Simulation summary

In experiments on Cr (Im-3m), the mean surface energy is 2.3 J/m² (solid at melting point).
Task: estimate the PBEsol result for the (0 0 1) face of A15 Cr (10.7 Å thick film).
Answer: surface energy 3.83 J/m2

Task: estimate the LDA result for Sc<sub>Zr</sub> in Zr<sub>2</sub>Pd<sub>9</sub>Zn (space group P4/mmm) (substitution level 1/4) (remark: doubtful: it includes the strain energy of another functional's geometry).
Answer: substitution energy 0.04 eV

Q: What does r2SCAN give for Ni substituting for Cu in La3Cu4Al4 (space group I-42m) (1 in 12)?
A: The density of states within about 0.4 eV of the Fermi level is 0.564 states/eV per atom.

Q: What does PBEsol give for VIr<sub>2</sub>Zn (space group P4/mmm) (remark: without LO-TO splitting)?
A: The top optical phonon is 293 cm-1.

Task: estimate the HISS result for the (1 1 0) face of Pb<sub>2</sub>SeO<sub>4</sub>F<sub>2</sub> (space group C2/c) (8.7 Å thick film).
Answer: electron affinity 1.64 eV

Task: estimate the r2SCAN result for the (1 0 0) face of LaIrRhSb<sub>2</sub> (space group P4/nmm) (9.1 Å thick film).
Answer: surface energy 0.92 J/m2

Q: What does optB88-vdW give for Ru<sub>Ta</sub> in Ta<sub>2</sub>N (space group P-31m) (substitution level 1/18) (remark: doubtful: it includes the strain energy of another functional's geometry)?
A: The substitution energy is 2.03 eV.

Q: What does PBEsol give for Zr2WMo3 (space group R-3m)?
A: The density of states within about 0.4 eV of the Fermi level is 0.591 states/eV per atom.

Task: estimate the PBEsol result for the (010) surface of Zr2CoS4 (space group Cm) (5.4 Å film).
Answer: mean distance to the nearest neighbour 2.283 Å, distance between the film's outermost nuclei 4.125 Å and shortest distance between two atoms 2.147 Å

Task: estimate the SevenNet-l3i5 (machine-learned potential) result for V<sub>Hg</sub><sup>0</sup> in Cd<sub>2</sub>HgZnTe<sub>4</sub> (space group Pm) (relative to the pure elements, supercell of 32 atoms).
Answer: defect formation energy 0.74 eV

Task: estimate the r2SCAN result for Ti2Co3Ir (space group R-3m).
Answer: volume 12.8 Å³/atom

Q: What does vdW-DF3-opt1 give for Cu<sub>i</sub><sup>0</sup> in Pb<sub>4</sub>Sn<sub>2</sub>Se<sub>3</sub>Te<sub>3</sub> (space group P1) (relative to the pure elements, supercell of 24 atoms) (remark: doubtful: it includes the strain energy of another functional's geometry)?
A: The defect formation energy is 0.97 eV.

Task: estimate the r2SCAN result for VFeNiZn<sub>3</sub> (space group I4/mmm) (remark: doubtful).
Answer: energy of formation -0.06 eV/atom

Q: What does r2SCAN give for the (10-10) face of Y<sub>3</sub>Au<sub>2</sub>Ag<sub>3</sub> (space group P-62m) (6.4 Å thick film)?
A: The surface energy is 1.38 J/m2.

Q: What does optB88-vdW give for Bi<sub>2</sub>SSeCl<sub>2</sub> (space group P3m1)?
A: The theoretical widest gap near the Fermi level is 1.424 eV and the theoretical gap between filled and empty levels is 1.424 eV.

Task: estimate the HISS result for the (110) surface of AgIn2Sn2 (space group I4mm) (11.5 Å film).
Answer: theoretical band gap 0.00 eV

Q: What does HISS give for a sheet of SnGeS2Se2 (space group P21/m) (3 layers) (remark: doubtful)?
A: The electron affinity is 5.68 eV.

Task: estimate the r2SCAN result for Ir<sub>4</sub>Rh<sub>3</sub> (space group Fmmm).
Answer: lattice constant a 3.825 Å, lattice constant b 3.826 Å, lattice constant c 26.78 Å, density 18.26 g/cm³, mean distance to the nearest neighbour 2.693 Å and mean distance from Rh to its 12 nearest neighbours 2.711 Å

Task: estimate the HSE12s result for Ge substituting for As in Ba2Au2SnAs (space group P-6m2) (1 in 4).
Answer: density of states within about 0.4 eV of the Fermi level 0.467 states/eV per atom

Task: estimate the HSE06 result for the (1 0 0) face of ZnTa<sub>2</sub>O<sub>6</sub> (space group Imm2) (8.4 Å thick film).
Answer: surface energy 1.06 J/m2

Q: What does r2SCAN give for AlGa7C6 (space group Pm)?
A: The energy of formation is 0.33 eV/atom.

Q: What does HSE06 give for Ag<sub>2</sub>HgSnS<sub>2</sub>Se<sub>2</sub> (space group P1)?
A: The lattice constant a is 5.878 Å, the lattice constant b is 5.897 Å, the lattice constant c is 7.387 Å, the density is 5.924 g/cm³, the mean distance to the nearest neighbour is 2.508 Å and the mean distance from Hg to its 4 nearest neighbours is 2.642 Å.

Q: What does HSE06 give for the (100) surface of CaRuIrSi2 (space group I-4m2) (4.1 Å film)?
A: The theoretical band gap is 0.00 eV.

Task: estimate the TM result for the (11-20) face of InAlNSb (space group P3m1) (3.9 Å thick film).
Answer: ionization energy 5.16 eV

Q: What does PBEsol give for the (11-20) face of Ga<sub>3</sub>AlP<sub>2</sub>Sb<sub>2</sub> (space group P3m1) (8.2 Å thick film)?
A: The ionization energy is 5.02 eV.

Q: What does r2SCAN give for the (0 1 0) face of CrZrTaC<sub>3</sub> (space group Imm2) (4.5 Å thick film)?
A: The density of states within about 0.2 eV of the Fermi level is 0.316 states/eV per atom, the spin polarisation near the Fermi level is 38.15 % and the largest spin moment on one atom is 2.484 μB.

Task: estimate the r2SCAN result for Ru<sub>In</sub> (site 3 of 3) in Pt<sub>3</sub>In<sub>2</sub> (space group P6<sub>3</sub>/mmc) (substitution level 1/16).
Answer: density of states within about 0.4 eV of the Fermi level 0.274 states/eV per atom, spin polarisation near the Fermi level -8.15 %, net spin moment of the cell 3.577 μB and largest spin moment on one atom 2.448 μB

Task: estimate the PBEsol result for Mg2CdHgZn4Te8 (space group Amm2).
Answer: volume 30.6 Å³/atom

Q: What does PBEsol give for the (0 1 0) face of LiCNS (space group Pnma) (7.3 Å thick film) (remark: doubtful: the cells may differ in a second way, such as a distortion that only some of them made, so their differences needn't come from the stated change)?
A: The electron affinity is 2.21 eV.

Task: estimate the LDA result for a nanosheet of Ta<sub>2</sub>MoS<sub>5</sub>Se (space group Cm) (layer count 1).
Answer: theoretical band gap 0.00 eV

Q: What does OFR2 give for the (1 0 0) face of ZrNi<sub>2</sub>Si<sub>2</sub> (space group P4/nmm) (5.7 Å thick film) (remark: doubtful: it includes the strain energy of another functional's geometry)?
A: The surface energy is 2.08 J/m2.

Task: estimate the optB86b-vdW result for CuMn<sub>2</sub>Sn<sub>2</sub> (space group Pmma) (remark: doubtful: it includes the strain energy of another functional's geometry).
Answer: energy of formation 0.07 eV/atom